DFT (LDA) predicts that Cs<sub>2</sub>SiH<sub>6</sub> (Fm-3m) has a theoretical band gap of 2.20 eV.
DFT-PBEsol predicts that LaRu<sub>2</sub>SiAs (I4mm) (remark: without LO-TO splitting) has a maximum zone-center phonon frequency (no LO-TO splitting) of 378 cm-1.
B1WC gives Ga<sub>5</sub>Al<sub>3</sub>Sb<sub>4</sub>As<sub>4</sub> (Amm2) (-1.5% uniaxial strain along [100]) a theoretical minimum vertical band gap of 0.901 eV.
r²SCAN+D3(BJ)-ATM predicts that scandium orthoaluminate (R-3c) (remark: without LO-TO splitting) has a maximum zone-center phonon frequency (no LO-TO splitting) of 779 cm-1.
DFT-PBEsol gives TlSe-type InGaTe<sub>2</sub> (I4/mcm) (-1% biaxial strain in the (110) plane) (remark: doubtful) a frequency of the lowest Γ-point optical mode (negative values denote imaginary frequencies) of -41.52 cm-1.
PET-OMat-S (machine-learned potential) predicts that Ba<sub>3</sub>Ca intermetallic (Fm-3m) has a volume per atom of 57.6 Å³ per atom.
hybrid DFT (HSE06) predicts that Ir4Sn7Pb (P-43m) has a K<sub>0</sub> of 129 GPa.
DFT (r2SCAN) predicts that CuSnBi intermetallic (P6<sub>3</sub>mc) (at 4 GPa) (remark: without LO-TO splitting) has a maximum zone-center phonon frequency (no LO-TO splitting) of 185 cm-1.
PBEsol+D3(BJ) gives Al<sub>5</sub>BiAs<sub>2</sub>Se<sub>3</sub> (Pmm2) a volume per atom of 24.5 Å³ per atom.
DFT-PBEsol predicts that Ga<sub>4</sub>N<sub>3</sub>As (P3m1) (-1.5% biaxial strain in the (10-10) plane) has an EPC constant λ of 0.327 and a mean free path l<sub>e</sub> of conduction electrons at 300 K of 13.27 nm.
optB88-vdW gives Mo<sub>2</sub>O<sub>2</sub>IBr<sub>3</sub> (P1) a near-E<sub>F</sub> spin polarization of -3.09 %.
r²SCAN+SOC gives AgCuIn intermetallic (I4mm) (-1.5% biaxial strain in the (100) plane) a density of states within about 0.2 eV of the Fermi energy of 0.237 states/eV per atom, an average v<sub>F</sub> of 12.27 10⁵ m/s, an elastic strain energy of 0.342 meV per atom and a mean in-plane normal stress in the tension-positive convention of 0.054 GPa.
PET-OMAD-S (machine-learned potential) predicts that the calcium rhodium indium germanide CaRh<sub>3</sub>InGe (P-6m2) has an elastic stiffness c44 of 66.05 GPa, a Poisson's ratio (Hill) of 0.332, a polycrystalline longitudinal elastic wave velocity v<sub>l</sub> of 4.828 km s⁻¹, a S-wave velocity of the polycrystalline material of 2.422 km s⁻¹ and a θ<sub>D</sub> from the mean sound velocity of 307.7 K.
TPSSh predicts that B<sub>2</sub>NP (P-4m2) has a volume per atom of 8.7 Å³ per atom.
PBEsol+D3 gives Cd5MgSe4Te2 (P3m1) (remark: doubtful: it includes the strain energy of another functional's geometry) a formation energy from the elements of -0.55 eV atom⁻¹.
rMS-RPBEl predicts that diruthenium trisilicide (P6<sub>3</sub>/mmc) has a density of states within about 0.2 eV of the Fermi energy of 0.513 states/eV per atom.
WC gives the magnesium mercury sulfide MgHg<sub>3</sub>S<sub>4</sub> (P-4m2) (remark: doubtful: the gap is so narrow that the bands may be inverted) a m<sub>e</sub>* of 0.04 m_0.
SCAN0 gives the silver zinc indium selenide AgZn<sub>2</sub>InSe<sub>4</sub> (I-42m) (-3% biaxial strain in the (001) plane) a theoretical band gap of 2.36 eV.
r²SCAN+rVV10 gives Mg2Be4S3Se3 (P3m1) (remark: doubtful: it includes the strain energy of another functional's geometry) a formation energy from the elements of -1.19 eV atom⁻¹.
PET-OMat-S (machine-learned potential) predicts that TiMnIr<sub>8</sub> intermetallic (P4/m) has a formation energy from the elements of -0.30 eV atom⁻¹.
DFT (r2SCAN) gives In3GaAs3Sb (Pm) (remark: without LO-TO splitting) a maximum zone-center phonon frequency (no LO-TO splitting) of 223 cm-1.
GFN1-xTB (tight binding) predicts that SnGe<sub>7</sub>C<sub>4</sub> (P3m1) (+1% uniaxial strain along [11-20]) (remark: doubtful: the cells may differ in a second way, such as a distortion that only some of them made, so their differences needn't come from the stated change) has a density of states within about 0.4 eV of the Fermi energy of 0.110 states/eV per atom, an elastic strain energy of 0.345 meV per atom and a uniaxial stress (tension positive) of 1.329 GPa.
DFT-PBEsol predicts that MgPtPd2 (P4/mmm) has a θ<sub>D</sub> from the mean sound velocity of 304.6 K.
DFT (r2SCAN) predicts that Pb<sub>2</sub>Sn<sub>2</sub>S<sub>3</sub>Se (R-3m) (-4.5% uniaxial strain along [0001]) (remark: without LO-TO splitting) has a maximum zone-center phonon frequency (no LO-TO splitting) of 233 cm-1.